When SrO2 (I4/mmm) is measured, the formation enthalpy is -633.4 kJ/mol (298 K). HSE predicts that SrO2 (space group Immm) has a ΔEf of -1.92 eV per atom. HSE gives RhAsTe (space group P2₁3) a ΔEf of -0.72 eV per atom. MS-PBEl gives NaLiRaSnSe4 (space group I-4) a ΔEf of -1.19 eV per atom. HSE predicts that Ti₄Bi₃Sb (space group R3) has a ΔEf of -0.27 eV per atom. GGA-PBEsol predicts that ordered Al₀.₁₂₅In₀.₈₇₅ (space group P6̄m2) has a ΔEf of 0.07 eV per atom. r²SCAN predicts that Y₃Zn₂Ga (space group P4/mmm) has a ΔEf of -0.50 eV per atom. r²SCAN predicts that Sc₃PTe (space group P2₁/m) has a ΔEf of -1.26 eV per atom. HSE gives MnNi₅ (space group P6̄2m) (remark: doubtful: it includes the strain energy of another functional's geometry) a ΔEf of -0.10 eV per atom. optB88-vdW predicts that D019 WIr₃ (space group P6₃/mmc) has a ΔEf of -0.36 eV per atom. MACE-MPA-0 (machine-learned potential) gives pyrite palladium diselenide a ΔEf of -0.28 eV per atom. HSE gives Hg3ZnSe4 (space group I-42m) a ΔEf of -0.44 eV per atom. r²SCAN gives RuPd3Si2Ge2 (space group Pm) a ΔEf of -0.46 eV per atom. GGA-PBEsol gives HfAs (space group Cmcm) a ΔEf of -1.00 eV per atom. PET-OMAD-S+D3(BJ) (machine-learned potential) predicts that Al₅Sb₃Se₃ (space group Pmm2) has a ΔEf of -0.31 eV per atom. vdW-DF2 predicts that BePbSb₂ (space group I4̄2d) has a ΔEf of 0.10 eV per atom. GAM predicts that Ga₂Ti₂O₇ (space group P2₁/c) (remark: doubtful: it includes the strain energy of another functional's geometry) has a ΔEf of -2.18 eV per atom.